DFT results

Compound & Symmetry & Theory & Result \\
\hline
monoclinic (H₃O)Nd(SO₄)₂ & P2₁/c & r2SCAN+rVV10 & averaged Nd self-IFC 227 N/m; averaged H self-IFC 240 N/m; averaged S self-IFC 1239 N/m; averaged O self-IFC 412 N/m \\
orthorhombic CsGd₂Ag₃Te₅ & Cmcm & r2SCAN+rVV10 & averaged Cs self-IFC 31 N/m; averaged Ag self-IFC 45 N/m; averaged Gd self-IFC 86 N/m; averaged Te self-IFC 89 N/m \\
monoclinic NiMnS₄ & C2/m & r2SCAN+rVV10 & averaged Ni self-IFC 234 N/m; averaged Mn self-IFC 198 N/m; averaged S self-IFC 139 N/m \\
orthorhombic AgBF₄ & Pnma & r2SCAN & averaged Ag self-IFC 41 N/m; averaged B self-IFC 582 N/m; averaged F self-IFC 218 N/m \\
monoclinic Cd₂ZnTe₃ & Cc & r2SCAN+rVV10 & averaged Cd self-IFC 78 N/m; averaged Zn self-IFC 82 N/m; averaged Te self-IFC 112 N/m \\
orthorhombic CsLuCdTe₃ & Cmcm & r2SCAN+rVV10 & averaged Cs self-IFC 24 N/m; averaged Lu self-IFC 84 N/m; averaged Cd self-IFC 87 N/m; averaged Te self-IFC 84 N/m \\
rhombohedral perovskite LaCuO₃ & - & r2SCAN & averaged La self-IFC 155 N/m; averaged Cu self-IFC 324 N/m; averaged O self-IFC 147 N/m \\
cubic ZnMnCr₄Se₈ & F-43m & r2SCAN & averaged Zn self-IFC 84 N/m; averaged Mn self-IFC 109 N/m; averaged Cr self-IFC 171 N/m; averaged Se self-IFC 133 N/m \\
PdSO3 & P21/m & r2SCAN+rVV10 & averaged Pd self-IFC 299 N/m; averaged S self-IFC 891 N/m; averaged O self-IFC 333 N/m \\
SnSbF5 & Cc & r2SCAN & averaged Sn self-IFC 156 N/m; averaged Sb self-IFC 294 N/m; averaged F self-IFC 89 N/m \\
trigonal CaPdIrO₆ & P-31c & r2SCAN & averaged Ca self-IFC 100 N/m; averaged Pd self-IFC 575 N/m; averaged Ir self-IFC 707 N/m; averaged O self-IFC 225 N/m \\
monoclinic PN₂H & P2/c & r2SCAN & averaged P self-IFC 837 N/m; averaged N self-IFC 565 N/m; averaged H self-IFC 258 N/m \\
trigonal CdO & P3m1 & r2SCAN & averaged Cd self-IFC 144 N/m; averaged O self-IFC 151 N/m \\
monoclinic Sr₂CdUO₆ & P2₁/c & r2SCAN & averaged Sr self-IFC 106 N/m; averaged Cd self-IFC 134 N/m; averaged U self-IFC 674 N/m; averaged O self-IFC 142 N/m \\
FeAuO4 & I41md & r2SCAN+U & averaged Fe self-IFC 238 N/m; averaged Au self-IFC 656 N/m; averaged O self-IFC 223 N/m \\
double perovskite Sr₂LuRuO₆ & - & r2SCAN & averaged Sr self-IFC 98 N/m; averaged Lu self-IFC 267 N/m; averaged Ru self-IFC 565 N/m; averaged O self-IFC 178 N/m \\